First-principles data

compound & symmetry & method & theoretical band gap [eV] \\
\hline
NaYIn2Cl6 & R3 & HSE06 & 4.71 \\